Computed values

DFT (r2SCAN) gives H diffusion along the Σ5 twist grain boundary on the (001) plane of fcc Rh (remark: this method missed its lab check) a ΔE$_{seg}$ (reference: most stable solute site in bulk Rh, negative = segregation favored) of -0.29 eV. DFT-PBEsol predicts that Mg diffusion along the Rh(111)/Al-terminated α-Al$_{2}$O$_{3}$(0001) coincidence interface (surface cell ratio 3:1, misorientation 30°, ε1 = -2.2% and ε2 = -2.2% in Al$_{2}$O$_{3}$) (remark: the same calculation in r2SCAN missed its lab check; an idealized interface; the cell's two interfaces act on each other across the thin layer) has a ΔE$_{seg}$ (reference: most stable solute site in bulk Rh, negative = segregation favored) of -0.51 eV. DFT-PBEsol predicts that Ta diffusion along the coincidence interface of Rh(111) with O-terminated α-quartz SiO$_{2}$(0001) (surface cell ratio 13:4, misorientation 13.9°, ε1 = -1.5% and ε2 = -1.5% in SiO$_{2}$) (remark: the same calculation in r2SCAN missed its lab check; an idealized interface; metastable, as the host can rebuild around the defect) has a ΔE$_{seg}$ (reference: most stable solute site in bulk Rh, negative = segregation favored) of -2.25 eV. RPBE predicts that Cl diffusion along the coherent interface of Rh(111) with Ru(0001) (matched at 1:1 surface cells, rotated by 0°, Ru strained by -0.6% and -0.6%) (remark: the same calculation in r2SCAN missed its lab check; an idealized interface) has a ΔE$_{seg}$ (reference: most stable solute site in bulk Rh, negative = segregation favored) of -0.13 eV. RPBE predicts that Nb diffusion along the coincidence interface of Rh(111) with Ti-terminated TiN(111) (matched at 16:13 surface cells, rotated by 13.9°, TiN strained by -0.4% and -0.4%) (remark: the same calculation in r2SCAN missed its lab check; an idealized interface; metastable, as the host can rebuild around the defect) has a ΔE$_{seg}$ (reference: most stable solute site in bulk Rh, negative = segregation favored) of 0.13 eV. RPBE gives S diffusion along the coincidence interface of Rh(111) with Ta-terminated WC-type TaN(0001) (matched at 16:13 surface cells, rotated by 13.9°, TaN strained by 1.5% and 1.5%) (remark: the same calculation in r2SCAN missed its lab check; an idealized interface; may depend on the cell's width) a ΔE$_{seg}$ (reference: most stable solute site in bulk Rh, negative = segregation favored) of -0.58 eV.